Simulation summary

compound, symmetry, method, remark, result
oxygen, No. 12, r²SCAN+D3(BJ), doubtful, hole mass (harmonic mean over directions) 2.034 m_e
Sc3Cu3SeS5, P31m, r²SCAN+D3(BJ), -, hole mass (harmonic mean over directions) 0.675 m_e
Ni3CuAl4, No. 47, PET-OMat-S (machine-learned potential), -, bulk modulus 147 GPa
L12 FePd3, -, r²SCAN, -, volume 14.4 Å³/atom